Q: What does HSEsol give for V2Rh3 (Immm)?
A: The average DOS within approximately ±0.2 eV of the Fermi level is 0.687 states/eV per atom.

Q: What does DFT-HSE06 give for Nb2Sn2Te3S3Se2 (Cm)?
A: The average DOS within approximately ±0.4 eV of the Fermi level is 0.298 states/eV per atom.

Task: estimate the PET-OMat-S (machine-learned potential) result for a Cd-on-Ga substitution (Cd(Ga)) in VFe6Ga (P4/mmm) (substituted fraction x = 1/4).
Answer: substitution energy 1.92 eV

Task: estimate the DFT-r2SCAN result for a slab model of the (100) surface of Co3Pt4Ni2 (with a thickness of about 8 Å, orientation given in the ordered crystal's own axes).
Answer: average DOS within approximately ±0.2 eV of the Fermi level 0.882 states/eV per atom, spin polarization P close to the Fermi level -59.09 % and maximum atom-resolved spin moment 2.179 μB

Task: estimate the DFT-PBEsol result for a (100)-oriented surface of uranium oxysulfide (UOS) (P4/nmm) (7.5 Å thin film).
Answer: surface energy per unit area 1.01 J/m2

Task: estimate the DFT-HSE06 result for a Br-on-Se substitution (BrSe) in ScAuSnS2Se (Cmcm) (substituted fraction x = 1/6).
Answer: computed widest DOS gap near the Fermi level E_F 0.756 eV and computed energy gap between occupied and unoccupied states 0.000 eV

Q: What does r2SCAN+D3(BJ)-ATM give for a B-on-Al substitution (BAl) in copper aluminate spinel (substituted fraction x = 1/16)?
A: The average DOS within approximately ±0.4 eV of the Fermi level is 0.141 states/eV per atom, the spin polarization P close to the Fermi level is -92.70 %, the net spin magnetization integrated over the cell is 8 μB and the maximum atom-resolved spin moment is 0.705 μB.

Task: estimate the optB86b-vdW result for the (11-20) surface of BaZrP2 (R-3m) (9.8 Å film) (remark: doubtful: it includes the strain energy of another functional's geometry).
Answer: surface energy per unit area 1.06 J/m2

Task: estimate the SevenNet-0 (machine-learned potential) result for Mn2Fe4Ga2C (P4/mmm).
Answer: formation energy from the elements -0.15 eV/atom

Q: What does DFT-r2SCAN give for a neutral native Sb interstitial (Sb(i)) in La5PSb4 (I4/mmm) (30 atoms per supercell)?
A: The average DOS within approximately ±0.4 eV of the Fermi level is 0.276 states/eV per atom.

Task: estimate the WC result for hexagonal lanthanum oxide.
Answer: computed widest DOS gap near the Fermi level E_F 3.781 eV and computed energy gap between occupied and unoccupied states 3.781 eV
Measurements on La2O3 (P-3m1) find a band gap of 6.0 eV.

Task: estimate the HISS result for a neutral native Ag interstitial (Ag(i)) in CaLa2Ag6 (P6/mmm) (27 atoms per supercell).
Answer: average DOS within approximately ±0.4 eV of the Fermi level 0.528 states/eV per atom